Simulation summary

We ran optPBE-vdW on CaRhSi (calcium rhodium silicide) (space group P4/nmm, no. 129) and found that its cell volume per atom is 19.8 Å^3/atom.

When MgHgBeS$_3$ (magnesium mercury beryllium sulfide) (space group Imm2, no. 44) is calculated with r²SCAN, the m$_e$* is 0.24 m_e.

When the Al-Ti compound AlTi (space group Cmme, no. 67) is calculated with GGA-PBEsol (remark: doubtful: it relaxed to a cell whose proportions differ from the given one's by over 8%), the resistivity–mean free path product in the basal plane is 10.04 10⁻¹⁶ Ω m² and the ρλ along the c-axis is 11.91 10⁻¹⁶ Ω m².

We ran r²SCAN+D3(BJ)-ATM on BaLa2O4 (space group Fd-3m) and found that its harmonic average of the effective mass of holes over crystal directions is 1.334 m_e.